r²SCAN+rVV10 run on a shorted capacitor of polar (Pca21) ZrO2 (001) between WSi2(110) electrodes, 8 cation planes thick, tetragonal WSi2 strained to fit the film, abrupt single-domain model, polarization counted from cubic fluorite, planes counted from the interface that the polarization points away from (remark: not checked against measurements; the electrode is strained by up to 7.2%) finished: N(EF) in cation plane 1 = 0.048 per eV per cation, N(EF) in cation plane 2 = 0.0025 per eV per cation, N(EF) in cation plane 3 = 0.00015 per eV per cation, N(EF) in cation plane 4 = 1.3e-05 per eV per cation, N(EF) in cation plane 5 = 2.9e-05 per eV per cation, N(EF) in cation plane 6 = 0.00038 per eV per cation